[r²SCAN+rVV10] NaTl8YTe6 (I4/m): shear elastic modulus = 15 GPa, Young's modulus of elasticity = 38 GPa
[the study of doping limits (r²SCAN, against HSE06's band edges)] K2PtC2 (P-3m1): lowest Fermi level attainable by p-type doping, referenced to the VBM = 0.50 eV, n-type pinning energy below the CBM = -1.06 eV